an extra O atom in amorphous VN, begun with parallel moments, in one cell, at the most stable site, with nearby atoms V 1.92, V 1.95, V 2.00, V 2.08 Å away, without zero-point energy | RPBE on rescaled PBEsol geometries (remark: not checked against measurements; the glass itself settled at a site, which makes this unsure; a learned potential made the glass) | absorption energy per atom at the most stable site relative to triplet-state O2 gas: -2.39 eV
wurtzite AlN in P63mc, Ca on Al's site next to Mg on Al's site, charge 0, spin 1, about Cs symmetry, nucleus: Al with 4 N at 1.87 to 1.88 Å, 4.86 Å from the atom with the most spin, mean of 2 alike | HSE06 (remark: the ground state is unsure) | ²⁷Al quadrupolar coupling constant: 4.29 MHz | nuclear quadrupole coupling asymmetry η: 0.02 | Voronoi spin population of the atom: -0.002 electrons | site-projected net spin of s character (PAW sphere): -0.003 electrons | p-orbital spin population in the atom's PAW sphere: -0.006 electrons | Nd↑ − Nd↓ in the atom's PAW sphere: 0.004 electrons
Ru in P63/mmc, randomly placed Sn atoms on Ru sites, 12.0 per 100 lattice sites | r²SCAN on PBEsol geometries | approximate relative contribution of ruthenium to the PDOS at EF: 97 % | approximate relative contribution of tin to the PDOS at EF: 3 %
IrO2 in P42/mnm, B migration by the interstitial mechanism, in the fastest direction, along [001], under 1 bar each of B2H6 and H2, as if the solution stayed dilute and no compound formed | r²SCAN+rVV10 + harmonic transition-state theory on rescaled r²SCAN geometries and vibrations (remark: not checked against measurements; beyond the dilute limit, so only a formal value) | base-10 logarithm of the permeability in atoms per meter per second at 100 °C: 15.7 | base-10 logarithm of the permeability in atoms per meter per second at 400 °C: 21.0 | base-10 logarithm of the permeability in atoms per meter per second at 800 °C: 23.6
AbC BaC-stacked HfSSe on SnS2, with HfSSe ordered Se-Hf-S from the bottom, sites lettered from the bottom, anions in capitals, strained to a common lattice | optB86b-vdW (remark: not checked against measurements) | electrostatic potential step Δφ across the slab (vacuum above minus below): -8.7 mV | rigid-layer shear mode frequency: 17.0 cm^-1 | rigid-layer breathing mode frequency: 31.3 cm^-1
isolated Ge adatom on clean β-Mo2N(001) | RPBE (remark: not checked against measurements) | adsorption energy referenced to the isolated gas-phase atom (negative if bound): -4.244 eV
gas-phase reaction e⁻ + CoCl2·THF → [CoCl·THF]⁺ + Cl + 2 e⁻, thf: tetrahydrofuran | ωB97M-V//ωB97X-D3(BJ) (remark: not checked against measurements) | thermochemical threshold Eth(0 K): 10.78 eV
amorphous Ga-Zn mixed oxide with a molar Ga-to-Zn ratio of 2:1, O atom (bonded to 2 Ga and 1 Zn at 1.81 to 1.97 Å), defect-free, quenched sample 5 | r²SCAN with semicore states (remark: such values missed their lab check; a learned potential made the glass) | ¹⁷O quadrupolar coupling constant C_Q: 5.47 MHz
the reaction Ru(acac)2(CO)2* → Ru(acac)2(CO)* + CO* on Al/Ru-terminated RuAl(110), acac: acetylacetonate | r²SCAN+rVV10//rev-vdW-DF2 (remark: the same calculation in rev-vdW-DF2 missed its lab check; the slab's lower magnetic state isn't used) | Ea from the adsorbed reactant: 0.51 eV | TS energy vs. gas-phase reactant: -3.18 eV
a free-standing (001) film of 6 cation layers cut from polar orthorhombic (Pca21) Hf0.5Zr0.5O2, polar axis c, Hf and Zr in alternate planes, 1×2 cell, with 2 × (OH⁻ added on the positive face and H⁺ added on the negative face), doped with 1 Y for Hf and 1 interstitial H per 53 Å² cell, dopants in the middle layers | r²SCAN+rVV10 (remark: not checked against measurements; sensitive to the arrangement of H; its sign can depend on which middle layer the dopants took) | dopant-induced shift in the vacuum-level step ΔE_vac (P+ surface minus P− surface): 0.20 eV
elementary step SiCl2F2* → SiCl2F* + F* on the Si-terminated ZrSi2(021) surface, axes c < a < b | harmonic transition-state theory on RPBE//rev-vdW-DF2 (remark: DFT didn't follow the whole path; the reactant is unbound in this method, so this means little) | log10 of the rate constant of the forward reaction in s⁻¹ at 200 °C: 1.9 | log10 of the rate constant of the forward reaction in s⁻¹ at 300 °C: 3.5 | log10 of the rate constant of the forward reaction in s⁻¹ at 400 °C: 4.7
β-Si3N4(0001) with 6.0 NH2/nm² and 6.0 NH/nm², band of the symmetric N-H stretch of weakly hydrogen-bonded NH2 bonded to Si (4 modes per cell) at the reacting site before the step N-H* + HfCl4 → N-HfCl3* + HCl, 1.5 nm² cell | r²SCAN+rVV10 (remark: such values missed their lab check in r2SCAN+rVV10; rough for a hydrogen-bonded group) | ν_anh (Morse estimate): 3340 cm^-1
amorphous InGaZnO4 with 6.9 OH per nm², band of the bend of OH bonded to two Zn (the lower in wavenumber of 2 such; one mode per cell) at the reacting site after the step O-H* + MoO2Cl2 → O-MoO2Cl* + HCl, 1.2 nm² cell | r²SCAN+rVV10 (remark: not checked against measurements; one small patch, and a learned potential made the glass; the product may have lower forms) | integrated IR absorption intensity per cell, polarised along the surface normal: 0.4 km/mol
amorphous In-Ga-Zn oxide (In:Ga:Zn = 2:1:3), Zn atom (bonded to 4 O at 1.93 to 2.16 Å) (the lower in coupling of 2 such), defect-free, quenched sample 6 | LAK on r²SCAN geometries (remark: such values missed their lab check; a learned potential made the glass) | ⁶⁷Zn quadrupole coupling C_Q (eQV_zz/h): -19.5 MHz
complex of hydrogen with silicon-site sulfur close to where SiO2 meets (001)-oriented Si, 4.0 Å into the Si from interface 1 | TASK (remark: one site in one model; one charge is only metastable; the same calculation in HSE06 missed its lab check) | (0/-1) charge transition level above the Si VBM: 1.18 eV
AlH3(N(CH3)3) adsorbed on Al/Sc-terminated Al3Sc(111) precovered with 2.5 (MeCp) per nm², 2.03 nm² cell | optB88-vdW//rev-vdW-DF2 (remark: the same calculation in rev-vdW-DF2 missed its lab check on clean surfaces; the surface itself rearranges; the layer rearranges into a higher form than its reference, and a lower one may exist; it may split as it lands; an adsorbed state may be short-lived; may include a further rebuilding of the surface; the clean surface's cell may differ in width; it binds differently on the clean surface) | adsorption energy difference from the bare surface (positive if weaker): 0.51 eV
cadmium-doped wurtzite ZnS (8.33% of cation sites), stress-free, one quasi-random Zn44Cd4S48 cell | HSE06 on r²SCAN+rVV10 geometries (remark: this method missed its lab check) | calculated bandgap (counting any defect levels): 3.33 eV
amorphous SiO2 slab bearing 4.1 OH per square nanometer of surface, band of the antisymmetric Si-O stretch of O bonded to Mo and Si (one mode per cell) at the reacting site after the step O-H* + (O)2MoCl3* → (O)3MoCl2* + HCl (earlier: MoCl5 binds at O-H and loses Cl as HCl, then the grafted group loses Cl as HCl to another O-H), 1.5 nm² cell | rev-vdW-DF2 (remark: one small patch, and a learned potential made the glass; the product may have lower forms) | mean bond distance of the stretching bonds: 1.685 Å
reaction Pt(CH3)2(CO)2* → Pt(CH3)(CO)2* + CH3* on Si-terminated PtSi(011) (axes b < a < c) precovered with 2.5 H per nm², 1.58 nm² cell | harmonic transition-state theory on r²SCAN+rVV10//rev-vdW-DF2 (remark: the same calculation in rev-vdW-DF2 missed its lab check on clean surfaces' barriers; it may split as it lands; may be too fast, as any rise to the separated fragments isn't counted) | log10 of the rate constant of the forward reaction in s⁻¹ at 200 °C: 11.2 | log10 of the rate constant of the forward reaction in s⁻¹ at 300 °C: 11.3 | log10 of the rate constant of the forward reaction in s⁻¹ at 400 °C: 11.5
the first transition state in the aqueous oxidation of the Si-Si bond of SiH(OH)-Si on an edge of a ten-atom cage cut from silicon and capped with H, as on a (100) face (a cluster model of silicon) by H2SO5, 3 further explicit waters, etchant at 1 mol/L, its parts already together, multistep oxidation; at this point: Si-O forms and 2 H transfers | B3LYP-D4/C-PCM | Si–Si distance to the leaving group: 2.397 Å | magnitude of the imaginary frequency ν‡: 167 cm^-1 | Si-O distance (forming bond): 1.818 Å | entering group–reaction centre–leaving group angle: 78 degrees
the aqueous oxidation of the Si-Si bond of SiH(SiH3)2-SiH3 (a cluster model of silicon) by HO2⁻, no further explicit waters, etchant at 1 mol/L, multistep oxidation | ωB97M-V/SMD//B3LYP-D4 (remark: this method missed its lab check; the change with temperature is unreliable; with so few waters the barrier may be far off) | Gibbs free energy barrier at 80 °C (largest rise from the reactants or any preceding minimum): 28.3 kJ mol⁻¹ | per-bond log10 TST rate (rate in s⁻¹) for 1 M etchant at T = 80 °C: 8.7
interstitial O near the interface of amorphous Al2O3 on monolayer MoS2, 2.1 Å into the amorphous Al2O3 from interface 1, bonded to 1 Al + 1 O at charge +2, bonded to 2 Al + 1 H at charge -2 | HSE06+D3(BJ) (remark: one site in one model; a metastable level; the defect moves or rebonds away from this site; this method missed its lab check; includes rebonding) | configuration coordinate displacement ΔQ for the 0/-1 transition: 10.6 amu^½ Å
silicon-rich hydrogenated amorphous silicon nitride (SiN:H) with 13% H (modelled as Si52N56H16), reaction Si-H + HBr → Si-Br + H2 of one molecule with one Si-H bond, at one 1.5 Å bond picked for a low transition state and for a low product, with the attacked Si bonded to 1 H, 2 N and 1 Si, and the leaving H to 1 Si, with the molecule beside it, before it reacts | r²SCAN+rVV10 (remark: the glass is a bond-switching model) | Bader charge on the attacked Si atom: 2.06 e | q_Bader(leaving H): -0.59 e | atoms-in-molecules (AIM) net charge of the molecule's bromine: -0.34 e | partial charge (Bader) on the transferred H: 0.24 e
cubic IrAl in Pm-3m, vanadium incorporated on the Al sublattice | r²SCAN | V Bader charge: 1.22 e | local magnetic moment on V: 1.78 Bohr magnetons | relaxation volume: 2.1 Å³ | nearest V–Ir separation: 2.62 Å | nearest V–Al separation: 2.97 Å